Calculated properties

When Ti at the Σ3(111)[11̄0] coherent twin boundary in fcc Al (areal solute density 1.21 atoms/nm²) is calculated with RPBE (remark: the same calculation in r2SCAN missed its lab check; the solute's site lies off the boundary plane), the E_seg at the most stable site (reference: most stable site in bulk Al, negative = bound) is -0.04 eV.